Computed values

Calculations on Bi$_{2}$Pd$_{3}$Sr$_{2}$ (space group C2/m) with r2SCAN+rVV10 yield an interband ε2 (3 eV) of 8.9 and an interband ε2 (5 eV) of 5.7.
With r²SCAN, we obtain for Ge (space group P43212) a shear modulus of 54.7 GPa, a Young's modulus of 127 GPa, a Poisson ratio of 0.16, a density of 5.77 g/cm³, a hydrostatic bulk modulus of 61.3 GPa and a universal anisotropy index of 0.30. Experiment gives Ge (P43212) a density of 5880 kg/m³ (γ, tP12, metastable, decompressed from high pressure) and a bulk modulus of 76 GPa (Ge-III, st12, pressure derivative fixed at 5, compression). Experiment gives Ge (Fd-3m) a shear modulus of 54.8 GPa, a Young's modulus of 131.6 GPa (isotropic aggregate from single-crystal elastic constants) and a Poisson's ratio of 0.273 (300 K).
Calculations on C$_{2}$H$_{10}$Co$_{2}$F$_{4}$N$_{2}$O$_{6}$P$_{2}$ (space group C2/c) with r2SCAN+rVV10 yield a mean Bader charge (N) of -1.18 e, a mean Bader charge (H) of 0.34 e, a mean Bader charge (Co) of 1.48 e, a mean Bader charge (C) of 0.32 e, a mean Bader charge (P) of 3.88 e and a mean Bader charge (O) of -1.53 e.
With r2SCAN+rVV10, we obtain for ScTe (scandium monotelluride) (space group P$\bar{6}$m2) a reflectance (450 nm) of 36 %, a reflectance (550 nm) of 36 %, a reflectance (633 nm) of 33 % and a reflectance (650 nm) of 32 %.